Simulation summary

- Dy4Ni2InGe4 in C2/m: PBE (remark: 4f levels left out) calculated band gap on the k-point mesh, which may exceed the true gap (0 if below 0.1 eV) 0.00 eV
- Li3V3TiO8 in P21/c: r²SCAN calculated band gap on the k-point mesh, which may exceed the true gap (0 if below 0.1 eV) 0.56 eV
- Rb3Cr5O9 in P31m: PBE+U calculated band gap on the k-point mesh, which may exceed the true gap (0 if below 0.1 eV) 1.15 eV
- Fe2Tc2O7 in I41/amd: PBE+U calculated band gap on the k-point mesh, which may exceed the true gap (0 if below 0.1 eV) 0.00 eV
- CsMnOF3 in Pbam: r²SCAN calculated band gap on the k-point mesh, which may exceed the true gap (0 if below 0.1 eV) 0.00 eV
- CaCr3V4O12 in P-1: r²SCAN calculated band gap on the k-point mesh, which may exceed the true gap (0 if below 0.1 eV) 0.00 eV
- Na3Cr2FeO6 in C2/m: r²SCAN calculated band gap on the k-point mesh, which may exceed the true gap (0 if below 0.1 eV) 1.06 eV
- FePd3Pb2Sb2 in Cmc21: PBE calculated band gap on the k-point mesh, which may exceed the true gap (0 if below 0.1 eV) 0.00 eV